Simulation summary

crystal; case; method; remark; result
Ga and Gd co-doped wurtzite AlN (16.7% and 16.7% of cation sites, respectively); unstressed, one Al₃₂Ga₈Gd₈N₄₈ SQS, uniform polarity inversion across the flat-layer hexagonal state; r²SCAN+rVV10; not checked against measurements; "switching barrier 290.8 meV per formula unit; energy of the reversed state relative to the start, with the dopants left in place 2.4 meV per formula unit"
wurtzite GaN with Zn on 16.7% of the cation sites and Zr on 16.7% of the cation sites; (0001) film at +2% biaxial strain, one quasi-random Ga32Zn8Zr8N48 cell, lowest unconstrained path found for polarization reversal in 48 formula units; GGA-PBEsol; not checked against measurements; switching barrier 76.2 meV per formula unit
Ti-doped polar orthorhombic Hf₀.₇₅Zr₀.₂₅O₂ (Pca2₁) with Ti on 3.12% of cation sites; stress-free, one SQS (Hf₂₃Zr₈TiO₆₄), homogeneous switching, polar layers become spacers and spacers become polar; GGA-PBEsol; "not checked against measurements; another path to the same state is lower"; switching barrier 83.2 meV per formula unit
wurtzite ZnO with Na on 8.33% of the cation sites and Ga on 8.33% of the cation sites; stress-free, one quasi-random Zn40Na4Ga4O48 cell, uniform polarization reversal through the layered hexagonal structure; r²SCAN; not checked against measurements; "switching barrier 80.8 meV per formula unit; energy of the reversed state relative to the start, with the dopants left in place 3.9 meV per formula unit; spontaneous polarization (half the charge switched along c) 83.1 μC/cm²"
wurtzite GaN with Li on 8.33% of the cation sites and Ti on 16.7% of the cation sites; stress-free, one quasi-random Ga36Ti8Li4N48 cell, uniform polarization reversal through the layered hexagonal structure; r²SCAN; not checked against measurements; "switching barrier 295.0 meV per formula unit; energy of the reversed state relative to the start, with the dopants left in place -2.5 meV per formula unit; spontaneous polarization (half the charge switched along c) 130.8 μC/cm²"
polar orthorhombic (Pca21) ZrO₂ with Er on 6.25% of the cation sites and compensating vacancies on 1.56% of the O sites; (001) film under 0% biaxial strain, one quasirandom Zr₃₀Er₂O₆₃ supercell, lowest of the unconstrained polarization-reversal paths found, 32 f.u. reversed; r²SCAN+rVV10; not checked against measurements; switching barrier 27.8 meV per formula unit
polar orthorhombic (Pca21) ZrO₂ with Sr on 6.25% of the cation sites and compensating vacancies on 3.12% of the O sites; film orientation (001), biaxial strain 0%, one Zr₃₀Sr₂O₆₂ SQS, switching path: uniform, via Pbcm, oxygen through the cation planes; LDA; not checked against measurements; "switching barrier 122.6 meV per formula unit; energy of the reversed state relative to the start, with the dopants left in place 0.0 meV per formula unit; spontaneous polarization (half the charge switched along c) 62.7 μC/cm²"
La- and Cl-doped o-Hf₀.₅Zr₀.₅O₂ (Pca2₁), La on 6.25% of cation sites and Cl on 3.12% of anion sites; zero pressure, single Hf₁₅Zr₁₅La₂O₆₂Cl₂ SQS realization, uniform (no nucleation or domain walls) switching via Pbcm with through-plane O displacement past the cations; HSE06 on r²SCAN+rVV10 geometries; not checked against measurements; switching barrier 126.6 meV per formula unit